Computed values

formula & theory & frequency of the highest optical mode at Γ in the computed cell [1/cm] \\
\hline
WC-type SeZr & DFT-LDA & 260.3 \\